DFT results

* lead metatantalate [P4/mmm]: r2SCAN0 calculated minimum vertical band gap 4.905 eV